Na3AgNp3S8 in R-3m by r2SCAN => energy offset ΔE to the next same-spin valence band 0.00 eV
Rb2CrTe3O12 in R-3m by r2SCAN => energy offset ΔE to the next same-spin valence band 0.22 eV
Mg2CrF6 in P42/mnm by r2SCAN+U => energy offset ΔE to the next same-spin valence band 0.00 eV
RbLiMnBr4 in P21/m by r2SCAN+U+rVV10 => energy offset ΔE to the next same-spin valence band 0.32 eV
MnS2 in R-3m by r2SCAN+rVV10 => energy offset ΔE to the next same-spin valence band 0.00 eV
MnCmO4 in I41/amd by r2SCAN+U => energy offset ΔE to the next same-spin valence band 0.00 eV
CaMgNp2O8 in Cmmm by r2SCAN => energy offset ΔE to the next same-spin valence band 0.00 eV
Y2MgVO6 in P21/c by r2SCAN+U => energy offset ΔE to the next same-spin valence band 0.00 eV
K2CdNpSe4 in P2/m by r2SCAN+rVV10 => energy offset ΔE to the next same-spin valence band 0.23 eV
CsKCuBr4 in P21/m by r2SCAN+rVV10 => energy offset ΔE to the next same-spin valence band 0.01 eV
Tl2CaNpS4 in P2/m by r2SCAN+rVV10 => energy offset ΔE to the next same-spin valence band 0.29 eV
Rb2BiPuSe4 in P2/m by r2SCAN+rVV10 => energy offset ΔE to the next same-spin valence band 0.00 eV
Na2Cm2Ti3O10 in I4/mmm by r2SCAN => energy offset ΔE to the next same-spin valence band 0.00 eV
C18H18CoN4O6 in P-1 by r2SCAN+rVV10 => energy offset ΔE to the next same-spin valence band 0.10 eV, splitting between the highest spin-up and highest spin-down valence states 0.34 eV
CsNiP3O9 in R3 by r2SCAN+U => energy offset ΔE to the next same-spin valence band 0.00 eV
AuCrGeSe3 in Cmcm by r2SCAN => energy offset ΔE to the next same-spin valence band 0.16 eV
KBaMoF6 in P-31c by r2SCAN+U => energy offset ΔE to the next same-spin valence band 0.00 eV, splitting between the highest spin-up and highest spin-down valence states 2.87 eV
Ca2ZrMoO6 in P21/c by r2SCAN+U => energy offset ΔE to the next same-spin valence band 0.00 eV
Li2CaPuS4 in I-4m2 by r2SCAN => energy offset ΔE to the next same-spin valence band 0.00 eV
CrGeON in Pmc21 by r2SCAN => energy offset ΔE to the next same-spin valence band 0.00 eV
KCeP4O12 in P21 by r2SCAN+U => energy offset ΔE to the next same-spin valence band 0.00 eV, splitting between the highest spin-up and highest spin-down valence states 2.77 eV
Sr5Cr2N6 in C2/c by r2SCAN => energy offset ΔE to the next same-spin valence band 0.00 eV
Ag3TiF9 in Cc by r2SCAN => energy offset ΔE to the next same-spin valence band 0.00 eV
KZnMoF6 in Imma by r2SCAN+U => energy offset ΔE to the next same-spin valence band 0.00 eV